We ran r2SCAN meta-GGA on the Ca-Zn-Cu compound CaZnCu in P4/nmm and found that its heat of formation is -0.17 eV/atom.
When SnPbHgO2Cl2 in Cm is calculated with DFT-LDA (remark: doubtful: it includes the strain energy of another functional's geometry), the heat of formation is -1.18 eV/atom.
When HfMoN2 in P-6 is calculated with HSE06 hybrid DFT (remark: doubtful: it includes the strain energy of another functional's geometry), the heat of formation is -1.04 eV/atom.
We ran PET-OMat-S (machine-learned potential) on magnesium cadmium mercury selenide (MgCd2Hg2Se5) in R3m and found that its heat of formation is -0.57 eV/atom.
When MgCd2ZnSSe3 in Pm is calculated with r²SCAN+SOC, the heat of formation is -0.95 eV/atom.
We ran DFT (PBEsol) on BiCuSeTe in R-3m and found that its heat of formation is -0.16 eV/atom.
We ran SOGGA on the Y-Lu-Zn-In compound YLuZnIn in I4/mmm and found that its heat of formation is -0.43 eV/atom.
When Ba2LuPO6 in Fm-3m is calculated with BEEF-vdW, the heat of formation is -2.81 eV/atom.
We ran r2SCAN meta-GGA on TaMo in C2/m and found that its heat of formation is -0.17 eV/atom.
When lithium vanadium telluride (LiVTe2) in P6_3/mmc is calculated with HSE06 hybrid DFT, the heat of formation is -0.61 eV/atom.
We ran r2SCAN meta-GGA on SrGeV2O8 in C2/m and found that its heat of formation is -2.58 eV/atom.
When the Ru-Au-Al compound Ru2AuAl3 in Cmmm is calculated with DFT-LDA, the heat of formation is -0.66 eV/atom.
When BaSr5S2Se4 in C2/m is calculated with r²SCAN+D3(BJ)+SOC, the heat of formation is -2.45 eV/atom.
We ran r2SCAN meta-GGA on the Cd-Zn-Sn compound CdZnSn in P6_3mc and found that its heat of formation is 0.12 eV/atom.
We ran optPBE-vdW on radium barium oxide (Ra3BaO4) in Cmmm and found that its heat of formation is -2.63 eV/atom.
We ran HSE06 hybrid DFT on In5Sb3Te3 in Pmm2 and found that its heat of formation is -0.31 eV/atom.
When magnesium mercury oxide (Mg4Hg3O7) in I4/mmm is calculated with r2SCAN meta-GGA, the heat of formation is -1.72 eV/atom.
When pyrite platinum diphosphide is calculated with r2SCAN meta-GGA, the heat of formation is -0.80 eV/atom.
We ran SOGGA on the Hf-W-Ga compound HfW5Ga2 in P-4m2 and found that its heat of formation is -0.01 eV/atom.
We ran DFT (PBEsol) on BVO4 in I4_1/amd and found that its heat of formation is -2.26 eV/atom.
When scandium rhodium carbide (ScRh3C) in Pm-3m is calculated with DFT (PBEsol), the heat of formation is -0.54 eV/atom.
When potassium magnesium antimonide (KMg4Sb3) in R-3m is calculated with r²SCAN+D3(BJ), the heat of formation is -0.59 eV/atom.
We ran r2SCAN meta-GGA on Cs2RuBr2Cl4 in I4/mmm (remark: doubtful: the run may have ended in a false, metastable or unconverged electronic or spin state) and found that its heat of formation is -1.47 eV/atom.
When the Sr-Sc-In compound SrSc2In3 in P4/mmm is calculated with PET-MAD-S 1.6 (machine-learned potential), the heat of formation is -0.53 eV/atom.